According to r2SCAN+rVV10, PbSn4O10 (P42/mnm) has a calculated density of 7.54 g/cm^3, an energy relative to the most stable decomposition products of 7 meV/atom and a cohesive energy E_c of 4.79 eV/atom.